{"compound": "Cs2CuBeF6", "space_group": "P21/m", "method": "DFT (r2SCAN)", "cell volume per atom [Å³ per atom]": 18.4}
{"compound": "PdTa₂S₆", "space_group": "C2/m, No. 12", "method": "DFT (r2SCAN)", "E_f [eV/atom]": -0.98}
{"compound": "MgFeO(AsO₄)", "space_group": "C2/c, No. 15", "method": "DFT (r2SCAN)", "E_f [eV/atom]": -1.89}
{"compound": "Na4SiO4", "space_group": "P-1", "method": "evGW0 from r²SCAN", "smallest direct gap from eigenvalue self-consistent GW0 [eV]": 7.25}